Ba3Ga2Al3 (P63/mmc); r2SCAN meta-GGA; ratio of absorption cross-section to particle volume for a small sphere suspended in water at wavelengths of 400 to 700 nm: 14 μm²/μm³; ratio of absorption cross-section to particle volume for a small sphere suspended in water at wavelengths of 700 to 1350 nm: 4.9 μm²/μm³
HoTiGe (P4/nmm); r2SCAN meta-GGA; ratio of absorption cross-section to particle volume for a small sphere suspended in water at wavelengths of 400 to 700 nm: 14 μm²/μm³; ratio of absorption cross-section to particle volume for a small sphere suspended in water at wavelengths of 700 to 1350 nm: 5.5 μm²/μm³
BaFeC (P4/nmm); r2SCAN+rVV10; ratio of absorption cross-section to particle volume for a small sphere suspended in water at wavelengths of 400 to 700 nm: 25 μm²/μm³; ratio of absorption cross-section to particle volume for a small sphere suspended in water at wavelengths of 700 to 1350 nm: 8.3 μm²/μm³
GaAlSn (P21/m); r2SCAN meta-GGA; ratio of absorption cross-section to particle volume for a small sphere suspended in water at wavelengths of 400 to 700 nm: 4.2 μm²/μm³; ratio of absorption cross-section to particle volume for a small sphere suspended in water at wavelengths of 700 to 1350 nm: 1.1 μm²/μm³